Computed values

We ran DFT-PBEsol on cubic Ba₂IrZnO₆ (Fm3̄m) (remark: not the ground state) and found that its incompressibility is 141 GPa.
We ran DFT-PBEsol on trigonal FeCo₂F₆ (P3̄1m) and found that its density of states N(E) averaged over approximately E_F ± 0.4 eV is 0.945 states/eV per atom, its near-E_F spin polarization is -12.23 % and its highest spin moment of any atom is 3.658 Bohr magnetons.
We ran DFT-r2SCAN on Si_Al (site 2 of 3) in monoclinic Ga₅Al₃Sb₈ (Cm) (1-in-6 replacement) and found that its lattice constant a is 15.12 angstrom, its b lattice parameter is 8.726 angstrom, its c is 7.523 angstrom, its average distance from the dopant site to its 4 nearest neighbors is 2.650 angstrom and its relative change in volume per atom is 0.434 %.
When rhombohedral YTaN₂ (101̄0) (R3̄m) (4.6 Å thick) is calculated with DFT-HSE06, the work function Φ is 3.41 eV.
We ran HISS on tetragonal Sc₂ZrZn (P4/mmm) and found that its calculated energy band gap is 0.00 eV.
When Va_W⁰ (site 3 of 4) in triclinic TaW (P1̄) (32-site supercell, μ_W at the W-rich limit) is calculated with DFT-PBEsol, the formation energy E_f is 3.97 eV.
We ran DFT-HSE06 on Ga_B in trigonal Mg₂B (P3̄m1) (1-in-18 replacement) and found that its energy of substitution is 1.96 eV.
We ran PET-MAD-S 1.6 (machine-learned potential) on a neutral Au-on-Ag antisite in AuAg2Sn (P4/mmm) (32-atom cell, from the pure elements) and found that its formation energy E_f is 0.04 eV.
When As_Te (next to 3 In) in tetragonal AgIn₅Te₈ (P4̄2m) (1-in-16 replacement) is calculated with DFT-PBEsol, the energy of substitution is 0.65 eV.
When orthorhombic PtNi₂ (010) (Cmcm) (11.0 Å thick) is calculated with optB88-vdW, the net magnetic moment μ is 0.61 μB/atom.
When Sn_Ga⁰ (5-fold site) in tetragonal Sr₂Rh₄Ga₃Sn (P4̄m2) (supercell of 30 atoms) is calculated with DFT-r2SCAN, the average nearest-neighbor outward relaxation at the defect site is 0.095 angstrom and the greatest distance moved by any host atom is 0.110 angstrom.
We ran DFT-HSE06 on Ru3Ir (P63/mmc) (remark: doubtful: it includes the strain energy of another functional's geometry) and found that its heat of formation is -0.04 eV atom⁻¹.